DFT results

Formula & Case & Method & Remark & Result \\
\hline
a Si dangling bond (backed by two O and one Si) with added H near the interface of SiO2 on Si(111) & 1.4 Å into the amorphous SiO2 from interface 1 & r²SCAN & one site in one model; this method missed its lab check & d(Si-H), q = 0 1.484 Å; silicon–hydrogen harmonic stretching wavenumber, charge state 0 2200 cm⁻¹; anharmonic Si-H stretch wavenumber, charge state 0 2131 cm⁻¹; harmonic Si-D stretch wavenumber at charge state 0 1583 cm⁻¹; anharmonic Si-D stretching frequency, charge state 0 1547 cm⁻¹ \\
silicon dangling bond (three carbon neighbors) with added hydrogen near the interface between SiO₂ and the polar faces of 4H-SiC & 0.8 Å deep in 4H-SiC, interface 1, Si-face (0001) 4H-SiC/SiO₂ & r²SCAN & one site in one model; this method missed its lab check & d(Si-H), q = 0 1.458 Å; silicon–hydrogen harmonic stretching wavenumber, charge state 0 2382 cm⁻¹; anharmonic Si-H stretch wavenumber, charge state 0 2323 cm⁻¹; harmonic Si-D stretch wavenumber at charge state 0 1714 cm⁻¹; anharmonic Si-D stretching frequency, charge state 0 1683 cm⁻¹ \\
Si dangling bond (backed by two O and one Si) with added H near the interface of SiO2 on Si0.75Ge0.25(110) strained to Si & 1.4 Å from interface 1 on the amorphous SiO₂ side & r²SCAN & one site in one model; this method missed its lab check & d(Si-H), q = 0 1.475 Å; silicon–hydrogen harmonic stretching wavenumber, charge state 0 2254 cm⁻¹; anharmonic Si-H stretch wavenumber, charge state 0 2188 cm⁻¹; harmonic Si-D stretch wavenumber at charge state 0 1622 cm⁻¹; anharmonic Si-D stretching frequency, charge state 0 1587 cm⁻¹ \\
gaseous Si2H4 & name: disilene & ωB97X-D3(BJ) & - & distance between bonded silicon and hydrogen atoms 1.475 Å; Si-Si internuclear distance 2.111 Å \\
Si dangling-bond site (backing atoms Si, Si, O) with incorporated hydrogen in the vicinity of the interface of HfO₂ with (001)-oriented Si & 0.6 Å above the lower Si(001)/HfO₂ interface, in the Si, interface 2 & r²SCAN & one site in one model; this method missed its lab check & d(Si-H), q = 0 1.490 Å; silicon–hydrogen harmonic stretching wavenumber, charge state 0 2161 cm⁻¹; anharmonic Si-H stretch wavenumber, charge state 0 2088 cm⁻¹; harmonic Si-D stretch wavenumber at charge state 0 1555 cm⁻¹; anharmonic Si-D stretching frequency, charge state 0 1517 cm⁻¹ \\
Si dangling bond (backed by three N) with added H near the interface of SiO2 on Si3N4 & 2.0 Å from interface 1 on the amorphous Si₃N₄ side & r²SCAN & one site in one model; this method missed its lab check & d(Si-H), q = 0 1.469 Å; silicon–hydrogen harmonic stretching wavenumber, charge state 0 2293 cm⁻¹; anharmonic Si-H stretch wavenumber, charge state 0 2226 cm⁻¹; harmonic Si-D stretch wavenumber at charge state 0 1650 cm⁻¹; anharmonic Si-D stretching frequency, charge state 0 1615 cm⁻¹ \\
Si dangling bond (backed by three Si) with added H near the interface of HfO2/SiO2 on Si(001) (model 2) & depth 0.8 Å in the Si, upper (001) face against SiO₂, interface 1 & r²SCAN & one site in one model; this method missed its lab check & d(Si-H), q = 0 1.492 Å; silicon–hydrogen harmonic stretching wavenumber, charge state 0 2162 cm⁻¹; anharmonic Si-H stretch wavenumber, charge state 0 2092 cm⁻¹; harmonic Si-D stretch wavenumber at charge state 0 1556 cm⁻¹; anharmonic Si-D stretching frequency, charge state 0 1519 cm⁻¹ \\